- gaseous RhBr(CO)2⁻, doublet, anion of: bromodicarbonylrhodium: ωB97X-D3(BJ) rhodium–bromine distance 2.518 Å, distance from central Rh to ligand C 1.846 Å, smallest ∠(Br–Rh–C) 131 degrees, maximum Br-Rh-C angle 135 degrees, C–Rh–C valence angle 93 degrees